Simulation summary

(10-17)-oriented CaSn4Te5 surface (R-3m) by r²SCAN+rVV10 → surface energy 0.38 J m-2
cadmium dolomite (MgCd(CO3)2) by r²SCAN+rVV10 → E_f -1.91 eV/atom